DFT results

| Crystal | Symmetry | Method | Mean distance from Mo to its 8 nearest neighbours [Å] |
|---|---|---|---|
| V2Cr2Mo | No. 38 | r2SCAN | 2.558 |